Simulation summary

bare C54-TiSi2(001), reaction RuCpEt(CO)2 → C9H9O2Ru* + H* (by C-H scission; RuCpEt(CO)2 = dicarbonyl(cyclopentadienyl)(ethyl)ruthenium), 1.57 nm² cell by optB88-vdW//r2SCAN+rVV10 (remark: r2SCAN+rVV10 missed its lab check on barriers; includes a rearrangement of the surface; the adsorbed molecule has a nearly broken bond; the slab has a lower form) => activation barrier (from the adsorbed state) 0.75 eV
OH- and NH-terminated β-Si<sub>3</sub>N<sub>4</sub>(0001) (6.0 OH/nm², 6.0 NH/nm²), reaction O-H* + Ru(EtCp)2 → O-Ru(EtCp)* + EtCpH (Ru(EtCp)2 = bis(ethylcyclopentadienyl)ruthenium), 1.50 nm² supercell by optB88-vdW//r2SCAN+rVV10 (remark: r2SCAN+rVV10 missed its lab check on barriers; the slab has a lower form) => activation barrier (from the adsorbed state) 1.57 eV, transition-state energy (relative to the separated reactants) 0.52 eV
Si(001)-2×1:H (otherwise fully H-covered) at +3.0% in-plane strain, reaction Cl* + H* → HCl(g) (recombinative desorption) at the two atoms of one dimer (Si-Cl and Si-H), 2.51 nm² surface cell by HSE06-D3(BJ)//r2SCAN+rVV10 (remark: r2SCAN+rVV10 missed its lab check on barriers; no saddle was found) => activation barrier 2.95 eV
hydrogen-terminated germanium (111) with one Ge-H bond per top-layer atom, etch step (*Ge)3GeH + HCl(g) → (*Ge)2GeHCl + *GeH (HCl breaking the Ge-Ge back bond), 1.25 nm² surface cell by RPBE//r2SCAN+rVV10 (remark: r2SCAN+rVV10 missed its lab check on barriers) => activation barrier (from the adsorbed state) 1.99 eV, transition-state energy (relative to the separated reactants) 2.03 eV, reverse barrier 1.18 eV, overall barrier (largest rise from any state to a later one) 2.03 eV
OSG (SiCOH) with two methyl groups per three Si atoms (modeled as Si<sub>27</sub>C<sub>18</sub>O<sub>45</sub>H<sub>54</sub>), reaction Si-CH3 + CH3OH → Si-OCH3 + CH4 of one molecule with one Si-CH3 bond, at the bond with the most stable TS found by r2SCAN on r2SCAN+rVV10 geometries (remark: barely checked against measurements; the glass is a bond-switching model; probably about 0.2 eV too low, to judge by coupled cluster on molecules) => activation barrier (from the molecule's lowest state beside the bond) 2.00 eV
amorphous Al<sub>2</sub>O<sub>3</sub> surface bearing 7.2 OH groups per nm², reaction pyrrole → NC4H4* + H* (by N-H scission), 1.11 nm² supercell by ωB97M-V//r2SCAN+rVV10 (remark: r2SCAN+rVV10 missed its lab check on barriers; includes a surface proton's move; one patch of a glass that a learned potential made; the slab has a lower form) => activation barrier (from the adsorbed state) 1.28 eV
fluorinated m-HfO<sub>2</sub>(-111) with 18.3 F/nm², ligand transfer F* + TiCl4 → Cl* + TiFCl3, which hands Cl to a top Hf atom (originally bonded to 5 F and 3 O; already with 1 Cl in place of as many F), 1.31 nm² surface cell by HSE06-D3(BJ)//r2SCAN+rVV10 (remark: r2SCAN+rVV10 missed its lab check on barriers; the saddle may be that of another motion; the starting surface has a lower form; the surface is metastable, as it has a lower form) => activation barrier (from the adsorbed state) 0.40 eV, transition-state energy (relative to the separated reactants) -0.32 eV, reverse barrier (from an intermediate) 0.03 eV
low-cristobalite SiO<sub>2</sub>(101) carrying 4.9 single silanol (≡Si–OH) sites per nm², etch step (*O)3Si(OH) + H3PO4(g) → (*O)2Si(OH)(OPO(OH)2) + *OH (H3PO4 breaking the Si-O back bond), 1.63 nm² surface cell by HSE06-D3(BJ)//r2SCAN+rVV10 with a ωB97M-V cluster correction (remark: r2SCAN+rVV10 missed its lab check on barriers) => activation barrier (from the adsorbed state) 1.30 eV, transition-state energy (relative to the separated reactants) -0.04 eV, reverse barrier 0.09 eV, overall barrier (largest rise from any state to a later one) 1.30 eV
clean Si0.5Ge0.5(001)-2×1, strained to the lattice of Si (−2.0%), reaction Si2H6(g) → Si2H5* + H* (dissociative adsorption) at the two atoms of one dimer (bare Si and bare Si), 2.36 nm² cell by RPBE//r2SCAN+rVV10 (remark: r2SCAN+rVV10 missed its lab check on barriers; one random arrangement of the alloy) => activation barrier (from the adsorbed state) 0.29 eV, transition-state energy (relative to the separated reactants) 0.39 eV, reverse barrier 1.89 eV, overall barrier (largest rise from any state to a later one) 0.39 eV
clean (10-10) surface of ruthenium, reaction HfCl4 → HfCl3* + Cl*, 0.92 nm² supercell by optB88-vdW//r2SCAN+rVV10 (remark: r2SCAN+rVV10 missed its lab check on barriers; its electronic state is in doubt; r2SCAN+rVV10's magnetism here may be an artefact) => activation barrier (from the adsorbed state) 0.25 eV, transition-state energy (relative to the separated reactants) -3.61 eV
clean (111) surface of copper, reaction PhPO3H2 → C6H6O3P* + H* (by C-H scission; PhPO3H2 = phenylphosphonic acid), 0.88 nm² supercell by optB88-vdW//r2SCAN+rVV10 (remark: r2SCAN+rVV10 missed its lab check on barriers) => activation barrier (from the adsorbed state) 1.98 eV, transition-state energy (relative to the separated reactants) 0.75 eV
otherwise hydrogen-passivated GaN(0001) with an in-plane strain of +3.0%, reaction CH3* + H* → CH4(g) (recombinative desorption) at two neighbouring top atoms (Ga-CH3 and Ga-H), fractional H surface coverage 0.75, slab supercell with 1.11 nm² surface area per side by r2SCAN+rVV10 (remark: this method missed its lab check on barriers) => activation barrier 2.53 eV, reverse barrier (from the adsorbed products) 0.69 eV
β2(2×4) reconstruction of otherwise bare GaAs(001), reaction H2(g) + Cl* → H* + HCl(g) (exchange with a surface group; the molecule's H atom bonds to the surface group's Cl atom, and the rest of the molecule stays on the surface) at a surface Ga atom at the trench's edge, neighbouring As atom carrying H, lateral cell area 2.55 nm² by rev-vdW-DF2//r2SCAN+rVV10 (remark: not checked against measurements) => activation barrier (from the adsorbed state) 1.36 eV, transition-state energy (relative to the separated reactants) 1.29 eV, reverse barrier (from the adsorbed products) 0.66 eV, overall barrier (largest rise from any state to a later one, desorption included) 1.36 eV
W(110) with 3.5 Cl per nm² on its terrace, etch step *WOCl + *Cl → WOCl2(g) (the W is an adatom, and takes Cl from the terrace), 1.13 nm² cell by rev-vdW-DF2//r2SCAN+rVV10 (remark: not checked against measurements) => activation barrier 1.08 eV, reverse barrier (from an intermediate) 0.02 eV
4H-SiC(000-1) with all other sites capped by H, reaction SiCl2(g) + CH3* → CH2(SiHCl2)* (insertion in a surface bond) at a surface C atom, neighbouring C atom carrying H, lateral cell area 0.98 nm² by RPBE//r2SCAN+rVV10 (remark: not checked against measurements) => activation barrier (from the adsorbed state) 1.98 eV, transition-state energy (relative to the separated reactants) 2.11 eV, reverse barrier 2.83 eV, overall barrier (largest rise from any state to a later one) 2.11 eV
clean aluminum (111) surface, reaction Cl* + SiMe3* → SiMe3Cl (ligand's removal by a reducing agent's fragment; following SiMe3Cl → SiMe3* + Cl*; the grafted Si is bonded to one Al of the surface), 1.10 nm² surface cell by r2SCAN+rVV10 (remark: not checked against measurements) => activation barrier 1.25 eV, reverse barrier (from the adsorbed products) 1.08 eV